Simulation summary

| Crystal | Space group | System | Functional | Remark | Result |
|---|---|---|---|---|---|
| Zn2STe | P3m1 | +1.2% biaxial strain in the (11-20) plane | Stillinger-Weber (force field) | - | E_strain 3.095 meV/atom; average in-plane stress (tensile positive) 1.661 GPa |
| ordered In₀.₅Al₀.₅Sb | R3m | +1.5% biaxial strain in the (0001) plane, other dimensions held | DFT-r2SCAN | - | E_strain 5.316 meV/atom; average in-plane stress (tensile positive) 1.695 GPa |
| RuMn₄Ta | F4̄3m | +1% biaxial strain in the (111) plane | MACE-MPA-0 (machine-learned potential) | - | E_strain 1.366 meV/atom; average in-plane stress (tensile positive) 2.771 GPa |
| kesterite SnZnCu₂Se₄ | I4̄ | -3% uniaxial strain along [001] | DFT-r2SCAN | - | E_strain 2.893 meV/atom; uniaxial normal stress (compression negative) -1.294 GPa |
| Cs₂SeI₄ | I4/mmm | -1.5% biaxial strain in the (001) plane | TM | - | E_strain 1.144 meV/atom; average in-plane stress (tensile positive) -0.238 GPa |
| C40 CrSi₂ | - | +4.5% uniaxial strain along [11-20], other dimensions held | DFT-r2SCAN | - | E_strain 29.19 meV/atom; uniaxial normal stress (compression negative) 16.84 GPa |
| Zr3S3SeTe2 | Cm | +1.5% biaxial strain in the (001) plane | optPBE-vdW | - | E_strain 4.750 meV/atom; average in-plane stress (tensile positive) 1.868 GPa |
| NbSr₂O₄ | I4/mmm | +2% uniaxial strain along [110] | MACE-MPA-0 (machine-learned potential) | - | E_strain 1.913 meV/atom; uniaxial normal stress (compression negative) 2.012 GPa |
| A15 AuV₃ | - | +2.4% biaxial strain in the (001) plane, other dimensions held | DFT-r2SCAN | - | E_strain 23.83 meV/atom; average in-plane stress (tensile positive) 10.55 GPa |
| ZnSiN₂ | R3̄m | +1% uniaxial strain along [0001] | DFT-r2SCAN | - | E_strain 1.371 meV/atom; uniaxial normal stress (compression negative) 5.048 GPa |
| SiGe | Imm2 | -0.8% biaxial strain in the (001) plane | PET-OMat-S (machine-learned potential) | - | E_strain 1.272 meV/atom; average in-plane stress (tensile positive) -1.093 GPa |
| ZnNaAsO₄ | I4̄ | -2% uniaxial strain along [100] | DFT (LDA) | - | E_strain 0.577 meV/atom; uniaxial normal stress (compression negative) -0.582 GPa |
| Mn3Ga2Al | Cmmm | +4.5% shear strain between [010] and [001] | DFT-HSE06 | doubtful | E_strain 4.078 meV/atom; tangential stress 1.627 GPa |
| IrSbP | P2₁/c | +1.5% biaxial strain in the (001) plane | r2SCAN+SOC | - | E_strain 9.621 meV/atom; average in-plane stress (tensile positive) 5.354 GPa |
| hexagonal BN | - | +3% shear strain between [1-100] and [0001] | GFN1-xTB (tight binding) | - | E_strain 0.008 meV/atom; tangential stress 0.010 GPa |
| KRb₂TeH | P4/mmm | +3% uniaxial strain along [100], other dimensions held | DFT-PBEsol | - | E_strain 2.947 meV/atom; uniaxial normal stress (compression negative) 0.932 GPa |